Calculated properties

| compound | case | method | remark | ΔEB(Zn 1s, initial state) with respect to the pristine-film Zn average [eV] | defect-induced initial-state shift in the Zn 1s binding energy of the same atom [eV] |
|---|---|---|---|---|---|
| amorphous InGaZnO4 | Zn atom (bonded to 4 O; 3.92 Å from the defect) at an O vacancy holding one H (charge -1; as H on metal; the missing O was bonded to 1 In, 1 Ga and 1 Zn; nearest metals Zn at 2.0 Å, In at 2.1 Å, Ga at 2.2 Å, Ga at 2.6 Å and Ga at 2.9 Å) | r2SCAN meta-GGA | not checked against measurements; a learned potential made the glass; it may ionize in a larger cell; metals trap two of the electrons, and in HSE06 such forms are almost never as stable as charge +1; without the cell's charged background, about 0.2 eV higher per unit of positive charge; with the core hole its sign may differ | -0.22 | 0.06 |